Compound & Symmetry & Case & Theory & Remark & Result \\
\hline
monoclinic HfSe$_8$Ti$_2$V & P2/m & two-dimensional structure, 1L nanosheet & r2SCAN meta-GGA & - & density of states within about 0.2 eV of the Fermi level 0.249 states/eV per atom; spin polarisation near the Fermi level 67.22 %; largest spin moment on one atom 1.394 μB \\
trigonal Si$_3$Sn & P3m1 & Al$_{Sn}$ (site 2 of 2), 1-in-8 replacement & r2SCAN meta-GGA & - & density of states within about 0.4 eV of the Fermi level 0.092 states/eV per atom \\
monoclinic InS$_2$Sb & Cm & - & vdW-DF2 & - & volume 29.4 Å³/atom \\
orthorhombic Ga$_2$GeO$_5$ & Cmcm & (010) slab, film thickness 9.8 Å & HISS & doubtful: it includes the strain energy of another functional's geometry & surface energy 1.23 J/m2 \\
monoclinic AsCuPd$_6$ & C2/m & Au$_{Cu}$, 1-in-4 replacement & DFT (PBEsol) & - & substitution energy 0.92 eV \\
DyAgCu4 & F-43m & - & HISS & doubtful & density of states within about 0.4 eV of the Fermi level 0.670 states/eV per atom; spin polarisation near the Fermi level -37.87 % \\
trigonal AlGe$_2$MgY & P3m1 & (11$\bar{2}$0) slab, film thickness 8.5 Å & r2SCAN meta-GGA & - & calculated smallest direct gap 0.540 eV \\
ScTa3Nb5 & Imm2 & - & r2SCAN+D3(BJ)+SOC & - & density of states within about 0.4 eV of the Fermi level 1.309 states/eV per atom \\
orthorhombic B$_4$NiO$_7$ & Cmcm & - & r2SCAN+rVV10 & - & largest spin moment on one atom 1.705 μB \\
TiNbCN & C2/m & (001) surface, 15.5 Å film & HSE06 hybrid DFT & - & density of states within about 0.2 eV of the Fermi level 0.287 states/eV per atom \\
β-F$_6$Na$_2$Th & - & (10$\bar{1}$0) slab, film thickness 5.2 Å & HISS & - & ionization energy 9.93 eV \\
orthorhombic CdCu$_4$Pb$_2$Te$_8$Zn & Amm2 & - & MS0 & doubtful: it includes the strain energy of another functional's geometry & energy of mixing from Cu2CdPbTe4 and Cu2ZnPbTe4 in the I-42m structure 1.869 meV/atom \\
trigonal Ni$_2$Rh$_7$ & P$\bar{3}$1m & (0001) slab, film thickness 12.8 Å & r2SCAN meta-GGA & - & mean distance to the nearest neighbour 2.585 Å; distance between the film's outermost nuclei 10.62 Å; shortest distance between two atoms 2.562 Å \\
MgSc4PtCu2 & R-3m & neutral Sc vacancy (8-fold site), 32-atom cell & r2SCAN meta-GGA & - & density of states within about 0.4 eV of the Fermi level 0.735 states/eV per atom \\
Ni2AuSn2Sb2 & R-3m & (10-11) surface, 7.3 Å film & DFT (PBEsol) & - & surface energy 0.69 J/m2 \\
cubic HfMgZn$_2$ & Fm$\bar{3}$m & (110) slab, film thickness 4.6 Å & r2SCAN meta-GGA & - & surface energy 1.22 J/m2 \\
monoclinic Al$_2$GaInP$_2$Sb$_2$ & Cm & (010) slab, film thickness 4.1 Å & DFT (PBEsol) & - & electron affinity 3.75 eV \\
hexagonal Hf$_4$InMgN$_2$ & P$\bar{6}$m2 & (11$\bar{2}$0) slab, film thickness 4.8 Å & HSE06 hybrid DFT & - & calculated band gap 0.00 eV \\
hexagonal Ag$_2$Pd$_3$Y$_3$ & P6$_3$/mcm & V$_{Ag}$[0], 32-atom supercell, referenced to the pure elements & DFT (PBEsol) & - & formation energy 1.41 eV \\
tetragonal BiNY$_2$ & P4/nmm & - & MACE-MPA-0 (machine-learned potential) & - & formation energy -1.30 eV/atom \\
monoclinic GePb$_4$Te$_5$ & C2/m & V$_{Te}$[0] (site 2 of 3), 30-site supercell & r2SCAN meta-GGA & - & mean outward shift of the defect site's first shell of neighbours -0.170 Å; largest shift of a host atom 0.424 Å \\
monoclinic Ge$_2$PtTaZr & Cm & - & r2SCAN meta-GGA & - & density 11.85 g/cm³; mean distance to the nearest neighbour 2.565 Å; lattice constant a 10.26 Å; lattice constant b 3.886 Å; lattice constant c 9.669 Å; β of the conventional cell 117.1 ° \\
Ta7Nb9 & Pm-3m & neutral Ta vacancy (site 3 of 3), 32-atom cell, Nb-rich & MACE-MPA-0 (machine-learned potential) & - & formation energy 2.63 eV \\
rhombohedral Al$_2$AsB$_3$P$_4$ & R3m & (11$\bar{2}$0) slab, film thickness 5.2 Å & r2SCAN meta-GGA & - & surface energy 1.01 J/m2 \\